* interstitial O near the interface of amorphous ZrO2 on amorphous Al2O3, 4.9 Å into the amorphous Al2O3 from interface 1, bonded to 2 Al + 1 O at charge +2, bonded to 4 Al at charge -2: HISS (remark: one site in one model; shallow levels aren't counted; includes a wider rearrangement of the stack) equilibrium charge state for EF = E_VBM of a-ZrO2 2 e, q at EF = E_CBM of amorphous ZrO2 -2 e